| formula | space group | theory | remark | conduction-band effective mass [mₑ] |
|---|---|---|---|---|
| tetragonal Na<sub>2</sub>KPS<sub>4</sub> | No. 121 | SG4 | - | 0.71 |
| monoclinic AgBS<sub>2</sub> | No. 15 | DFT (LDA) | - | 0.56 |
| orthorhombic Al<sub>5</sub>Bi<sub>2</sub>AsSe<sub>3</sub> | No. 25 | DFT-r2SCAN | - | 0.17 |
| tetragonal ordered CaSe<sub>0.8</sub>Te<sub>0.2</sub> | No. 87 | DFT-PBEsol | doubtful | 0.37 |
| tetragonal K<sub>2</sub>SrMgBi<sub>2</sub> | No. 115 | DFT (LDA) | - | 0.09 |
| RbCuS | Cmcm | r2SCAN+D4 | - | 0.48 |
| orthorhombic Bi<sub>2</sub>OSe<sub>2</sub> | No. 36 | DFT (LDA) | doubtful | 0.27 |
| rhombohedral NaCa<sub>2</sub>AgBr<sub>6</sub> | No. 146 | TASK | - | 0.74 |
| NaScH4 | Cmcm | DFT-r2SCAN | - | 1.17 |
| rhombohedral Ca<sub>2</sub>BiI | No. 166 | optB88-vdW | doubtful | 0.39 |
| cubic LiYPdSn | No. 216 | DFT (LDA) | - | 0.63 |
| trigonal SrHfNb<sub>2</sub>O<sub>8</sub> | No. 164 | DFT-PBEsol | - | 0.96 |